Crystal; Space group; Theory; Enthalpy of mixing ΔH_mix from the I4/mmm end members Zr₂Pd and Ti₂Pd [meV per atom]
Pd₂Ti₃Zr; Amm2; RPA@r2SCAN; 20.33